First-principles data

| compound | space group | case | method | remark | substitutional energy [eV] |
|---|---|---|---|---|---|
| 4H-ZnS | - | Ga-on-Zn substitution (site 1 of 2), 1 in every 16 substituted | r2SCAN+rVV10 | doubtful: it includes the strain energy of another functional's geometry | 1.95 |
| Al$_2$SiO$_5$ | Pnnm, no. 58 | Sn-on-Al substitution (6-fold site), 1 in every 8 substituted | r2SCAN | doubtful | 7.06 |
| NbSi2C3 | P3m1 | B substituting for C (next to 1 Nb and 3 Si), 1 in 12 | PBEsol | - | 0.99 |
| zinc-blende GaP | - | Pb-on-Ga substitution, 1 in every 16 substituted | PBE+D3 | - | 2.19 |